* CdLuAsS (R3m): AM05 (remark: without LO-TO splitting) highest zone-center phonon frequency 280 cm⁻¹
* B3AsPSb (Cm): r²SCAN density 5.040 g/cm³, mean distance to the nearest neighbour 2.031 Å, mean distance from As to its 4 nearest neighbours 2.085 Å, mean distance from P to its 4 nearest neighbours 1.994 Å
* V2CN (Amm2): PBEsol+DMFT largest lasting moment of a d shell in the paramagnet 0.128 μB, largest instantaneous moment of a d shell 1.716 μB, mass enhancement of the quasiparticles 1.186
* Mg2Cd2SeS3 (Imm2): PET-OMAD-S (machine-learned potential) bulk modulus 74 GPa
* CaPtPb2O6 (Cmmm), +4.5% uniaxial strain along [100], other dimensions held: LAK (remark: doubtful: the average over energy may be far from the value at the Fermi level itself, and can even change the other way) density of states within about 0.2 eV of the Fermi level 0.198 states/eV per atom
* In3Al2P2As3 (Imm2), +4.5% shear strain between [100] and [001]: optB88-vdW energy relative to the unstrained cell 6.686 meV/atom, shear stress 1.850 GPa
* Pd2CuSn2 (C2/m): HSE12s volume 18.5 Å³ per atom
* Hg2Zn4S3Se3 (P3m1): HSE lattice constant a 4.046 Å, lattice constant c 19.88 Å, density 5.865 g/cm³, mean distance to the nearest neighbour 2.415 Å, shortest distance from Zn to its first shell of neighbours 2.336 Å, longest distance from Zn to its first shell of neighbours 2.480 Å